{"formula": "H interstitial in an amorphous In-Y mixed oxide (In:Y = 5:1 by moles of metal)", "case": "charge: -1, geometry: hydroxyl, O–In: 2.14 Å, O–Y: 2.24 Å, H to next O: 2.09 Å", "xc": "r2SCAN", "remark": "a learned potential made the glass; this method's wavenumbers just missed their lab check", "ω(O-H), harmonic stretch [1/cm]": 3653, "interatomic distance of the O–H bond [Å]": 0.969, "Bader charge of H [e]": 0.57}
{"formula": "Ge", "case": "V_Ge-In_Ge, at the measured lattice, charge 0, spin 1/2, about C2h symmetry, nucleus: In with 6 Ge at 2.87 to 2.90 Å, part of the defect, 2.87 Å from the atom with the most spin", "xc": "HSE06", "remark": "probably depends on the cell's size; sensitive to the k-mesh", "spin-up minus spin-down electron count in the atom's Voronoi cell [electrons]": -0.004, "spin-up minus spin-down s occupation in the atom's PAW sphere [electrons]": -0.009, "Np↑ − Np↓ in the atom's PAW sphere [electrons]": -0.021, "d-projected spin magnetization within the atom's PAW sphere [electrons]": 0.031}
{"formula": "HF-induced splitting of GaCl2(H2O)-NH2 (GaN model cluster) at its Ga–N bond under aqueous conditions", "case": "plus 3 explicit H2O, etchant conc. 1 M, route beginning with attachment of the incoming group to the metal", "xc": "ωB97M-V/SMD//B3LYP-D4", "remark": "this method missed its lab check; the metal has fewer neighbors than in many solids, so may react far more easily than its film; the metal may hold too few waters; ωB97M-V's barriers on metals are below measured ones", "Gibbs free energy of activation ΔG‡ at 25 °C for the greatest climb from the reactants or any previously reached minimum [kJ/mol]": 41.8, "base-10 logarithm of the per-bond Eyring rate in s⁻¹ at 25 °C and an etchant concentration of 1 mol L⁻¹": 5.5}
{"formula": "β-phase Si3N4 (10-10) surface functionalized with NH2 at 4.5 groups/nm² and NH at 4.5 groups/nm²", "case": "etch step (*N)3Si(NH2) + HCl(g) → (*N)2SiCl(NH2) + *NH (HCl breaking the Si-N back bond), cell area 1.32 nm²", "xc": "HSE06-D3(BJ)//r2SCAN+rVV10 with a CCSD(T) cluster correction", "remark": "r2SCAN+rVV10 missed its lab check on barriers; a higher saddle may lie on the way; a proton is already shared or passed in the adsorbed state; the saddle covers only a later part of the step", "activation energy from the adsorbed state [eV]": 2.33}
{"formula": "amorphous In-Zn oxide (In:Zn = 1:3)", "case": "O atom (bonded to 1 In and 3 Zn at 1.96 to 2.23 Å), defect-free, quenched sample 7", "xc": "HSE06 on r2SCAN geometries", "remark": "such values missed their lab check; a learned potential made the glass", "nuclear quadrupole coupling constant C_Q of ¹⁷O [MHz]": -2.27}
{"formula": "tetragonal TiAl3", "sg": "No. 139", "case": "S interstitial migration, highest-D direction, (001) in-plane", "xc": "RPBE + harmonic transition-state theory on rescaled r2SCAN geometries and vibrations", "remark": "not checked against measurements; one saddle of the network is mostly a move of host atoms, with an assumed prefactor; most of the impurity would be trapped at vacancies, so a measured diffusivity would be lower", "log10 of the diffusion coefficient in m²/s at 100 °C": -14.8, "log10 of the diffusion coefficient in m²/s at 400 °C": -11.1, "log10 of the diffusion coefficient in m²/s at 800 °C": -9.4, "Arrhenius activation energy Ea of diffusion at 400 °C [eV]": 0.62, "log10 D0 (D0 in m²/s, T = 400 °C)": -6.5}
{"formula": "CO adsorbed on Si-terminated tetragonal MoSi2(112) precovered with 9.7 CO per nm²", "case": "supercell area of 1.24 nm²", "xc": "rev-vdW-DF2", "remark": "the surface itself rearranges; the layer rearranges into a lower form than its reference; the layer has a lower arrangement that the search missed; may include a further rebuilding of the surface", "shortest interfacial C–Si bond, adsorbate C to surface Si [Å]": 1.84, "shortest interfacial O–Si bond, adsorbate O to surface Si [Å]": 1.70, "C–O bond distance in the adsorbate [Å]": 1.38}
{"formula": "hydroxylated monoclinic ZrO2(-111), with 4.5 bridging OH per nm²", "case": "Zr atom (in C9H17N2O3Zr; bonded to 2 N and 5 C, and to 2 O of the surface) of the adsorbed product of the step O-Zr(C5H5)(NMe2)2* + O3 → O-Zr(C5H5)(NMe2)(NMeCH2-OOOH)* (earlier: ZrCp(NMe2)3 binds at O-H and loses NMe2 as HNMe2), coverage 0.75 per nm²", "xc": "PBEsol ΔSCF on r2SCAN+rVV10 geometries", "remark": "its lab check passed, but had no case like this; its calibration, in a metal, may not carry over; the product may have lower forms; less sure for a transition metal in a compound", "Zr 3d5/2 binding energy (referenced to the vacuum level of the adsorbate-free surface, calibrated to one measured line) [eV]": 185.49}
{"formula": "Ta_Ti at the coincidence-site interface between C54 TiSi2(001) and 3C-SiC(111) terminated by Si", "case": "replacing Ti at a distance of 3.4 Å from the interface plane, one solute per 0.59 nm², 3:7 surface-cell ratio, relative rotation 10.7°, SiC under 1.6% and 1% strain, lattice constants a < b < c", "xc": "r2SCAN", "remark": "not checked against measurements; an idealized interface, with no sites tried inside the SiC", "impurity segregation energy with respect to a substitutional lattice site in bulk TiSi2 (negative if bound) [eV]": 0.23}
{"formula": "α-cristobalite SiO2(101) with 4.9 single silanols per nm²", "case": "etch step (*CH2)2(*O)SiF + HF(g) + NH3(g) → (*CH2)2SiF2 + *OH + NH3(g) (HF breaking the Si-O back bond, with NH3 as the proton's relay; CH2 in place of two of the site's O neighbours), 1.63 nm² cell", "xc": "transition-state theory on HSE06-D3(BJ)//r2SCAN+rVV10 with a CCSD(T) cluster correction", "remark": "r2SCAN+rVV10 missed its lab check on barriers", "log10 of the rate constant in s⁻¹ for passage from the adsorbed state through the TS at 25 °C": -18.3, "log10 of the rate constant in s⁻¹ for passage from the adsorbed state through the TS at 250 °C": -6.0, "log10 of the rate constant in s⁻¹ for passage from the adsorbed state through the TS at 600 °C": 0.5}
{"formula": "HfSiO4", "sg": "I41/amd", "case": "P on Si's site next to interstitial H, charge -1, spin 1/2, about C1 symmetry, nucleus: O with 1 P at 1.73 Å and 2 Hf at 2.09 to 2.12 Å, 1.73 Å from the atom with the most spin", "xc": "PBEsol on HSE06 geometries", "remark": "this charge is never the stable one; the sign means little, as η is near 1", "¹⁷O nuclear quadrupole coupling e²Qq/h [MHz]": -3.47}
{"formula": "4H-SiC", "case": "Rh_Si, 4H polytype, charge 0, spin 1/2, on the hexagonal site of Si, about Cs symmetry, nucleus: C with 3 Si at 1.86 to 1.89 Å and 1 Rh at 1.98 Å, 1.98 Å from the atom with the most spin", "xc": "PBEsol on HSE06 geometries", "isotropic ¹³C hyperfine coupling constant [MHz]": 0.56, "anisotropic ¹³C HFC A_aniso (A∥ = A_iso + 2A_aniso) [MHz]": 5.57, "spin-up minus spin-down electron count in the atom's Voronoi cell [electrons]": 0.061}
{"formula": "monoclinic HfO2", "sg": "No. 14", "case": "Li_i-Sc_Hf, charge +1, spin 1/2, about C1 symmetry, nucleus: Hf with 7 O at 2.04 to 2.21 Å, 2.21 Å from the atom with the most spin", "xc": "HSE06", "remark": "the isotropic part lacks core polarization", "hafnium-177 hyperfine interaction tensor eigenvalue closest to zero [MHz]": -12.5, "¹⁷⁷Hf principal hyperfine coupling constant (middle by magnitude) [MHz]": -13.3, "largest-magnitude principal value of the ¹⁷⁷Hf hyperfine tensor [MHz]": -14.6}
{"formula": "uncharged 180° DW, SnS-type monolayer SnGeSe2, top Ge+Se, bottom Sn+Se", "case": "domain period of 6 cells (two walls), walls started on rows of upper-side metal atoms", "xc": "LDA", "remark": "not checked against measurements; the wall may be at a saddle, and functionals differ widely", "DW energy EDW (negative if the striped state is preferred) [meV/Å]": 25.89, "polar displacement ratio u_max/u0 (peak between walls over uniform layer)": 0.84}
{"formula": "Ru(0001) (clean surface)", "case": "ordered monolayer of the sulfonic acid C6H6O3S (R-SO3H → RSO3* + ½ H2, R = phenyl), 1-molecule cell, 3.17 molecules/nm²", "xc": "rev-vdW-DF2", "remark": "this kind of calculation missed its lab check; such changes were mostly too negative", "work function shift relative to the uncoated surface [eV]": -2.70}
{"formula": "Zn atom occupying an Nb site in amorphous Ni60Nb40", "case": "averaged over sites", "xc": "RPBE on r2SCAN geometries", "remark": "the same calculation in r2SCAN missed its lab check; a learned potential made the glass; only 2 sites gave a value; sites were chosen for an easy hop of the host's atom", "vacancy-mechanism activation energy referenced to Nb self-diffusion, ΔEm − Eb with Eb positive for attraction [eV]": -0.35}
{"formula": "Si(100)-(2×1):H (one H per dimer atom)", "case": "reaction Si-H* + Zr(NEtMe)4 → Si-Zr(NEtMe)3* + HNEtMe (ligand exchange on a hydrogen-ended surface), cell area 1.18 nm²", "xc": "rev-vdW-DF2//r2SCAN+rVV10", "remark": "not checked against measurements; crowded by its periodic images; the saddle covers only part of the step", "activation energy from the adsorbed state [eV]": 0.46, "barrier height measured from the separated reactants [eV]": -0.37, "E(TS) − E(adsorbed products) [eV]": 0.24}
{"formula": "1T-TiS2 monolayer, free-standing, with adjacent upper-face and lower-face S vacancies at minimum separation and one Pb atom", "xc": "RPBE on r2SCAN+rVV10 geometries", "remark": "not checked against measurements; the empty opening is metastable", "energy barrier for passing through the monolayer from the landing site [eV]": 1.58}
{"formula": "solid ZnCl2", "sg": "Pna21", "case": "etch reaction ZnCl2(s) + 2 Htfac(g) → Zn(tfac)2(g) + 2 HCl(g) (tfac = trifluoroacetylacetonate)", "xc": "rev-vdW-DF2//r2SCAN+rVV10", "remark": "only r2SCAN+rVV10 has a lab check's verdict", "overall reaction energy, normalized per atom removed [eV]": 1.67}
{"formula": "zinc-blende SiGe", "sg": "F-43m", "case": "Y on Si's site, an ordered alloy, charge 0, spin 1/2, about Cs symmetry", "xc": "HSE06", "remark": "sensitive to the k-mesh", "sum of Ge atomic spin populations [electrons]": 0.67, "sum of Si atomic spin populations [electrons]": 0.24, "sum of Y atomic spin populations [electrons]": 0.08}
{"formula": "the Σ3 (112)[1-10] symmetric tilt grain boundary in CsCl-type IrAl", "case": "pulled along its normal at 0 K with the lateral lattice held, 40-site bicrystal 4.2 Å across at its narrowest with boundaries 12 Å apart", "xc": "RPBE", "remark": "not checked against measurements", "(σ_max − σ_max,bulk)/σ_max,bulk, bulk pulled the same way in its primitive cell [%]": -12.1}
{"formula": "the reaction SiH3CH3* → CH3* + SiH3* on Si-terminated tetragonal WSi2(112) precovered with 18.5 W per nm²", "case": "1.24 nm² cell", "xc": "optB88-vdW//rev-vdW-DF2", "remark": "the same calculation in rev-vdW-DF2 missed its lab check on clean surfaces' barriers; an adsorbed state may be short-lived; the layer is metastable; only an estimate, as no saddle converged; further bonds break past the saddle", "activation energy of the reverse reaction from the separately adsorbed products [eV]": 0.93}
{"formula": "W₁ on 3% biaxially strained (tensile) graphene", "xc": "PBEsol", "remark": "the same calculation in r2SCAN+rVV10 missed its lab check on barriers; assumes that the spin changes freely along the path; functionals disagree on its spin", "hopping diffusion barrier E_hop along the lowest-barrier direction [eV]": 0.515}
{"formula": "amorphous phase of In-Ga-Zn-O with 1:1:2 cation stoichiometry", "case": "Zn atom (bonded to 4 O; to 5 O without the defect; 3.64 Å from the defect) at an O vacancy with one H 3.7 Å away (charge -1; as H on metal; the missing O was bonded to 2 Ga and 1 Zn; the metals nearest to the vacant site are Zn at 1.4 Å, In at 1.9 Å, Zn at 2.3 Å, Ga at 3.0 Å and Zn at 3.3 Å)", "xc": "HSE06 on r2SCAN geometries", "remark": "such values missed their lab check; a learned potential made the glass; metals trap two of the electrons, and in HSE06 such forms are almost never as stable as charge +1", "⁶⁷Zn quadrupole coupling constant (C_Q) [MHz]": -19.9}